Calculated properties

w-AlN, O_{i} center, charge state -2, C_3v symmetry | RPBE at r2SCAN's lattice | ⟨d(O–Al)⟩ over 3 Al neighbors of the defect O: 1.825 Å